Crystal; Case; Theory; Remark; Result
borophosphosilicate glass with three B and two P to 14 Si (modelled as Si28B6P4O75); reaction B-O + HBr → B-Br + H-O of one molecule with one B-O bond, at one 1.35 Å bond picked for a low product, with the attacked B bonded to 3 O, and the leaving O to 1 B and 1 Si at an angle of 134° to the bond, in the product; r²SCAN+rVV10; "the glass is a bond-switching model; the attacked bond doesn't fully break"; "net charge on the attacked B by Bader partitioning 2.30 e; q_Bader(leaving O) -1.55 e; Bader charge on the Br atom of the molecule -0.62 e; Bader charge of the transferred hydrogen 0.70 e"
amorphous Si₃₀B₈O₇₂ (borosilicate glass, 4 B : 15 Si); reaction B-O + H2 → B-H + H-O of one molecule with one B-O bond, at one 1.36 Å bond picked as typical, with the attacked B bonded to 3 O, and the leaving O to 1 B and 1 Si at an angle of 125° to the bond, before the molecule comes; r²SCAN+rVV10; the glass is a bond-switching model; "net charge on the attacked B by Bader partitioning 2.42 e; q_Bader(leaving O) -1.61 e"
sp²-hybridized amorphous BN; reaction B-N + HBr → B-Br + H-N of one molecule with one B-N bond, product structure, from one representative bond of length 1.48 Å between the attacked B (bound to 3 N) and the departing N (bound to 3 B, at 105° and 108° to the bond); r²SCAN+rVV10; the glass is a bond-switching model; "net charge on the attacked B by Bader partitioning 1.98 e; q_Bader(leaving N) -1.95 e; Bader charge on the Br atom of the molecule -0.50 e; Bader charge of the transferred hydrogen 0.43 e"
amorphous SiBCN with 8% H (modelled as Si28B24N54C8H10); reaction B-C + CH3OH → B-OCH3 + H-C of one molecule with one B-C bond, at one 1.64 Å bond picked for a low transition state, with the attacked B bonded to 1 N and 2 C, and the leaving C to 2 B and 2 Si at angles of 91°, 117° and 121° to the bond, before the molecule comes; r²SCAN+rVV10; the glass is a bond-switching model; "net charge on the attacked B by Bader partitioning 1.93 e; q_Bader(leaving C) -2.56 e"